First-principles data

diamond:As (Fd-3m host, 3.12% As occupancy of the C sites, 5.5×10²¹ dopants per cm³), periodic dopants in the neutral charge state, lattice vectors of the r2SCAN-relaxed undoped host, spin-orbit effects omitted | LAK on r2SCAN geometries (remark: the same calculation in HSE06 missed its lab check) | m*e,opt 0.487 m_e | intraband plasma frequency 3.96 eV
BAs (F-43m) with a substitutional carbon concentration of 2.3×10²¹ cm⁻³ (6.25% of the boron sublattice), periodic dopants in the neutral charge state, lattice vectors of the r2SCAN-relaxed undoped host, spin-orbit effects omitted | r2SCAN meta-GGA (remark: the same calculation in HSE06 missed its lab check; the band is ill-defined at some k-points) | m*e,opt 0.446 m_e | intraband plasma frequency 2.66 eV
Cl-substituted γ-InSe (R3m, 2% Cl on the Se site, 3.4×10²⁰ cm⁻³), bulk layered crystal, neutral dopants (q = 0) in a periodic array, site coordinated by 3 In in the higher-z half of its layer, cell vectors fixed at the undoped r2SCAN+rVV10 lattice, no spin-orbit interaction | r2SCAN on r2SCAN+rVV10 geometries (remark: the same calculation in HSE06 missed its lab check; the sampled k-points may miss some valleys) | m*e,opt 0.333 m_e | intraband plasma frequency 1.19 eV
S-doped 3C-SiC (F-43m) with 3.12% of the C sites substituted (1.5×10²¹ cm⁻³), periodic dopants in the neutral charge state, lattice vectors of the r2SCAN-relaxed undoped host, spin-orbit effects omitted | HSE06 on r2SCAN geometries (remark: this method missed its lab check; the mass is rough, as the band is strongly mixed) | m*e,opt 0.386 m_e | intraband plasma frequency 3.29 eV
substitutionally Hf-doped MgZnO2 (Pmc21), Hf_Mg on 3.12% of the Mg sites, 6.6×10²⁰ cm⁻³, ordered alloy supercell, periodic charge-neutral doping, pristine r2SCAN lattice constants, SOC not included | r2SCAN meta-GGA (remark: the same calculation in HSE06 missed its lab check) | m*e,opt 0.505 m_e | intraband plasma frequency 1.90 eV